First-principles data

| formula | system | theory | remark | minimum single-hop barrier [eV] |
|---|---|---|---|---|
| interstitial Zr in amorphous Ti₃₅Al₁₅N₅₀ | relaxed from the largest voids, mean over sites | PBEsol on r2SCAN geometries | the same calculation in r2SCAN missed its lab check; a learned potential made the glass; the glass settled further at some sites; single hops understate the barrier to diffusion | 2.03 |